We ran BEEF-vdW on B4P3Sb (No. 156) (+0.5% axial strain in the [1-100] direction) (remark: without LO-TO splitting) and found that its top optical phonon is 786 cm⁻¹.
When Cd5ZnSe4Te2 (No. 156) is calculated with DFT-r2SCAN (remark: without LO-TO splitting), the top optical phonon is 219 cm⁻¹.
We ran DFT-r2SCAN on Mg4RhPd2Au (R-3m) (+2% uniaxial strain along [0001], other dimensions held) (remark: without LO-TO splitting) and found that its top optical phonon is 292 cm⁻¹.
We ran DFT-PBEsol on Y2Ni2In (No. 71) (remark: without LO-TO splitting) and found that its top optical phonon is 212 cm⁻¹.
When MnFe2Ga (Fm-3m) is calculated with DFT-r2SCAN (remark: not the ground state; doubtful; without LO-TO splitting), the top optical phonon is 272 cm⁻¹.
We ran DFT-r2SCAN on LaGe2 (I41/amd) (on the lattice of LaSi2) (remark: without LO-TO splitting) and found that its top optical phonon is 288 cm⁻¹.
We ran DFT-r2SCAN on LaRh2P2 (No. 139) (remark: without LO-TO splitting) and found that its top optical phonon is 346 cm⁻¹.
When Mg2AuGaSe4 (No. 121) is calculated with r2SCAN+D3(BJ) (remark: without LO-TO splitting), the top optical phonon is 292 cm⁻¹.
We ran GFN1-xTB (tight binding) on GeSi5C5Sn (No. 156) (remark: without LO-TO splitting) and found that its top optical phonon is 834 cm⁻¹.
When zinc-blende manganese mononitride (No. 216) is calculated with DFT-r2SCAN (remark: without LO-TO splitting), the top optical phonon is 529 cm⁻¹.
We ran PET-OMAD-S (machine-learned potential) on PtSe (No. 160) ((0001) in-plane biaxial strain of +2%) (remark: without LO-TO splitting) and found that its top optical phonon is 215 cm⁻¹.
We ran HSE06+D3 on In2PbBr6 (No. 146) (remark: without LO-TO splitting) and found that its top optical phonon is 230 cm⁻¹.
We ran DFT-PBEsol on GaAl3AsSb3 (No. 156) (-1.2% axial strain in the [0001] direction) (remark: without LO-TO splitting) and found that its top optical phonon is 353 cm⁻¹.
When cubic magnesium peroxide ((001) in-plane biaxial strain of -4.5%) is calculated with HISS (remark: without LO-TO splitting), the top optical phonon is 1082 cm⁻¹.
When AgBSe2 (No. 12) is calculated with DFT-PBEsol (remark: without LO-TO splitting), the top optical phonon is 995 cm⁻¹.
When Cs2Ga2As2O (No. 12) is calculated with DFT (LDA) (remark: without LO-TO splitting), the top optical phonon is 641 cm⁻¹.
When Ag2CdVTe4 (No. 121) is calculated with DFT-PBEsol (remark: without LO-TO splitting), the top optical phonon is 275 cm⁻¹.
We ran DFT-r2SCAN on Ca4S3Se (No. 123) (remark: without LO-TO splitting) and found that its top optical phonon is 286 cm⁻¹.
When BaPb2V6O18 (No. 5) (+4.5% [001]/[010] shear strain) is calculated with DFT-PBEsol (remark: without LO-TO splitting), the top optical phonon is 966 cm⁻¹.
When MoCr7 (I4/mmm) is calculated with DFT-HSE06 (remark: without LO-TO splitting), the top optical phonon is 362 cm⁻¹.
We ran DFT (LDA) on rock-salt scandium monoselenide (+1.5% (110) biaxial strain, out-of-plane dimension fixed) (remark: without LO-TO splitting) and found that its top optical phonon is 247 cm⁻¹.
We ran DFT-r2SCAN on lanthanum ditelluride (No. 12) (remark: without LO-TO splitting) and found that its top optical phonon is 152 cm⁻¹.
When magnesium selenate (No. 82) is calculated with MACE-MPA-0 (machine-learned potential) (remark: without LO-TO splitting), the top optical phonon is 851 cm⁻¹.
When HfNb3O6 (No. 148) is calculated with DFT-PBEsol (remark: without LO-TO splitting), the top optical phonon is 776 cm⁻¹.